Within DFT-PBEsol, zinc-blende AlAs (F-43m) (-2.25% biaxial strain in the (001) plane) is found to have a longitudinal speed of sound in a polycrystal of 5.900 km/s, a transverse speed of sound in a polycrystal of 3.231 km/s and an elastic Debye temperature of 381.1 K. Experimentally, unstrained AlAs (F-43m) has a longitudinal speed of sound of 5.7 km/s (approximate, derived from GaAs/AlAs superlattice line frequencies with elastic model, along growth axis, Raman folded acoustic phonons) and a Debye temperature of 416 K (single crystal).
beta-mercury sulfide was studied in DFT-PBE, where its longitudinal speed of sound in a polycrystal equals 3.157 km/s, its transverse speed of sound in a polycrystal equals 1.483 km/s and its elastic Debye temperature equals 165.7 K. Measurements on HgS (cinnabar, P3121) find a longitudinal speed of sound of 2.4 km/s and a transverse speed of sound of 1.27 km/s. Measurements on HgS (phase not stated) find a Debye temperature of 152 K (calorimetric, extrapolated to 0 K).
Within DFT-PBEsol, Na3LiTe2 (Pn-3m) is found to have a longitudinal speed of sound in a polycrystal of 3.391 km/s, a transverse speed of sound in a polycrystal of 1.836 km/s and an elastic Debye temperature of 196.8 K.
Within DFT-PBEsol, rhombohedral B6Hf2Ti (R-3m, No. 166) is found to have a longitudinal speed of sound in a polycrystal of 8.066 km/s, a transverse speed of sound in a polycrystal of 5.243 km/s and an elastic Debye temperature of 813.1 K.
cubic ordered Al0.25Ga0.75P (P-43m, No. 215) was studied in PET-OMAD-S (machine-learned potential), where its longitudinal speed of sound in a polycrystal equals 6.121 km/s, its transverse speed of sound in a polycrystal equals 3.463 km/s and its elastic Debye temperature equals 421.0 K.
Within PET-OMAD-S (machine-learned potential), L21 Cu2GaSc is found to have a longitudinal speed of sound in a polycrystal of 4.688 km/s, a transverse speed of sound in a polycrystal of 2.232 km/s and an elastic Debye temperature of 308.8 K.
cubic ordered Ba0.75Sr0.25Cl2 (Pm-3m, No. 221) was studied in DFT-PBEsol, where its longitudinal speed of sound in a polycrystal equals 3.843 km/s, its transverse speed of sound in a polycrystal equals 1.942 km/s and its elastic Debye temperature equals 207.5 K.
Within PET-OMAD-S (machine-learned potential), antifluorite sodium oxide is found to have a longitudinal speed of sound in a polycrystal of 6.061 km/s, a transverse speed of sound in a polycrystal of 3.512 km/s and an elastic Debye temperature of 479.4 K.
Within PET-OMAD-S (machine-learned potential), cubic AlB3P4 (P-43m, No. 215) is found to have a longitudinal speed of sound in a polycrystal of 9.466 km/s, a transverse speed of sound in a polycrystal of 5.612 km/s and an elastic Debye temperature of 773.6 K.
cubic BaF8Pb3 (Pm-3m, No. 221) was studied in DFT-PBEsol, where its longitudinal speed of sound in a polycrystal equals 3.843 km/s, its transverse speed of sound in a polycrystal equals 1.846 km/s and its elastic Debye temperature equals 237.6 K.
Within DFT-PBEsol, TaTi2B6 (R-3m) is found to have a longitudinal speed of sound in a polycrystal of 9.296 km/s, a transverse speed of sound in a polycrystal of 5.969 km/s and an elastic Debye temperature of 952.8 K.
Within DFT-PBEsol, half-Heusler AlLiSi is found to have a longitudinal speed of sound in a polycrystal of 8.310 km/s, a transverse speed of sound in a polycrystal of 5.217 km/s and an elastic Debye temperature of 663.6 K.